Calculated properties

formula  symmetry  system  theory  remark  result  measured
tetragonal SiS2  I-42d  Sb substituting for Si, 1 in 8  DD-r2SCANH  -  theoretical max. energy gap near EF 1.620 eV; theoretical energy of the lowest unoccupied state relative to the highest occupied state 0.000 eV  -
KMgAuSe2  No. 13  -  PBEsol  doubtful: it relaxed to a cell whose proportions differ from the given one's by over 8%  theoretical max. energy gap near EF 1.964 eV; theoretical energy of the lowest unoccupied state relative to the highest occupied state 1.964 eV  -
β-As2Te3  No. 166  Cr_Te center (3-fold site), 1 in every 21 substituted  r2SCANh  doubtful: the moment doesn't fit the electron count, so bands are partly filled on this k-mesh  theoretical max. energy gap near EF 0.258 eV; theoretical energy of the lowest unoccupied state relative to the highest occupied state 0.000 eV; net spin magnetic moment per cell 3.75 Bohr magnetons; largest local magnetic moment (spin contribution) 3.580 Bohr magnetons  undoped As2Te3 (amorphous): optical gap 0.83 eV (298 K, from (αħω)^1/2 extrapolation)
Al2B5N7  No. 160  C_N center (site 4 of 7), 14.3% C doping  HSE06  -  theoretical max. energy gap near EF 1.018 eV; theoretical energy of the lowest unoccupied state relative to the highest occupied state 0.000 eV  -